Calculated properties

[r²SCAN] Ag3SeS in C2/m: wavelength (dip in reflectance) = 520 nm, reflectance (dip in reflectance) = 20 %
[r²SCAN] LaIr2Zn2 in P4/mmm: field gradient Vzz (La) = 16.0 ×10²¹ V/m², field gradient's asymmetry (La) = 0.00, quadrupole coupling size (La) = 79.5 MHz, highest NQR line (La) = 17.0 MHz, field gradient Vzz (Zn) = 11.2 ×10²¹ V/m², field gradient's asymmetry (Zn) = 0.54